Calculated properties

the reaction Co(iPr-amd)2(g) + 12 O2(g) → Co(s) + 12 CO2(g) + 4 HCN(g) + 15 H2(g) (iPr-amd: N,N'-diisopropylacetamidinate) was studied in ωB97M(2) with measured sublimation enthalpies (remark: the same calculation in ωB97M-V missed its lab check), where its ΔH_rxn(298 K) equals -40.84 eV. Within ωB97M-V with measured sublimation enthalpies, the reaction Cu(hfac)(vtms)(g) + 1/2 chd(g) → Cu(s) + Hhfac(g) + vtms(g) + 1/2 C6H6(g) (Hhfac: hexafluoroacetylacetone (enol), chd: 1,3-cyclohexadiene, hfac: hexafluoroacetylacetonate, vtms: vinyltrimethylsilane, SiC5H12) (remark: this method missed its lab check) is found to have a ΔH_rxn(298 K) of -0.14 eV. Within ωB97M-V with measured sublimation enthalpies, the reaction Mo((CH3)3CN)2(N(CH3)2)2(g) → Mo(s) + 4/3 (CH3)3CNH2(g) + 2/3 CH3C(CH2)CH3(g) + 2 CH3NCH2(g) + 1/3 N2(g) (remark: this method missed its lab check) is found to have a ΔH_rxn(298 K) of 0.03 eV. the tungsten growth reaction WBr5(gas) + 5/2 BH3(gas) → W(solid) + 5/2 BHBr2(gas) + 5/2 H2(gas) was studied in ωB97M-V with measured sublimation enthalpies (remark: this method missed its lab check), where its ΔH_rxn(298 K) equals -3.75 eV. the reaction Sc(Me-amd)Cp2(g) + 1/2 Si2Cl6(g) → ScSi(s) + 2 CpH(g) + 2 C2H2(g) + N2(g) + 3 HCl(g) (Me-amd: N,N'-dimethylacetamidinate) was studied in CCSD(T) with measured sublimation enthalpies and rev-vdW-DF2's formation energy of the solid, where its ΔH_rxn(298 K) equals 9.50 eV. Within ωB97M(2) with measured sublimation enthalpies and rev-vdW-DF2's formation energy of the solid, the reaction 5 Ti(N(CH3)2)4(g) + 3 SiH4(g) → Ti5Si3(s) + 20 CH3NCH2(g) + 16 H2(g) (remark: the same calculation in ωB97M-V missed its lab check) is found to have a ΔH_rxn(298 K) of 22.15 eV. the reaction Pt(CH3)3Cp(g) + 8 N2H4(g) → Pt(s) + 8 HCN(g) + 7 H2(g) + 8 NH3(g) was studied in ωB97M(2) with measured sublimation enthalpies (remark: the same calculation in ωB97M-V missed its lab check), where its ΔH_rxn(298 K) equals -2.72 eV. the reaction Ru(Me-amd)2(CO)2(g) + 1/2 O2(g) → Ru(s) + 2 CH3NC(CH3)NCH2(g) + 2 CO(g) + H2O(g) (Me-amd: N,N'-dimethylacetamidinate) was studied in ωB97M-V with measured sublimation enthalpies (remark: this method missed its lab check), where its ΔH_rxn(298 K) equals 0.62 eV.